DFT-PBEsol run on Si substituting for Ni at the Σ3 (112)[1-10] symmetric tilt grain boundary in CsCl-type NiAl, 1.24 solute atoms per nm² (remark: not checked against measurements) finished: lowest segregation energy relative to the same kind of site in bulk NiAl (negative if bound) = -0.58 eV